[r²SCAN] CaCu5 [P6/mmm, no. 191]: density of states within about 0.4 eV of the Fermi level = 0.381 states/eV per atom
[PBE] FeNi2 [I4/mmm, no. 139] (remark: without LO-TO splitting): highest zone-center phonon frequency = 279 cm⁻¹